Q: What does r²SCAN give for an O atom (bonded to 2 In and 1 Zn; 2.84 Å from the defect) at an O vacancy (charge +2; the missing O was bonded to 1 In, 2 Ga and 1 Zn; nearest metals Ga at 2.1 Å, In at 2.2 Å, Ga at 2.3 Å, Zn at 2.4 Å and Ga at 3.6 Å) in amorphous InGaZnO4 (cooled at 270 K/ps) (remark: not checked against measurements; a learned potential made the glass; without the cell's charged background, about 0.2 eV higher per unit of positive charge; with the core hole its sign may differ)?
A: The initial-state O 1s core-level shift (CLS) from the mean O binding energy in the defect-free film is 0.04 eV and the initial-state O 1s core-level binding energy shift relative to the same atom in the defect-free structure is 0.21 eV.